{"compound": "HfO2(-111) (monoclinic, hydroxylated, terminal OH 2.3/nm², bridging OH 2.3/nm²)", "system": "reaction O-[C3H9Si]* + Ru(EtCp)2 → O-Ru(EtCp)* + [C3H9Si]EtCp (Ru(EtCp)2 = bis(ethylcyclopentadienyl)ruthenium) at a full inhibitor layer of (dimethylamino)trimethylsilane (bound by SiMe3(NMe2) + H* → SiC3H9* + C2H7N; 3.1 per nm²), 1.31 nm² cell, gas at 10 Pa", "method": "transition-state theory on HSE06-D3(BJ)//r2SCAN+rVV10", "remark": "not checked against measurements; crowded by its periodic images; from a constrained structure, not a true saddle; the final products' energy is unknown; with estimated vibrations", "log10 of the net rate per site in s⁻¹ at 150 °C, for this reaction in the absence of competing ones": -66.8, "log10 of the net rate per site in s⁻¹ at 250 °C, for this reaction in the absence of competing ones": -54.3, "log10 of the net rate per site in s⁻¹ at 350 °C, for this reaction in the absence of competing ones": -45.7}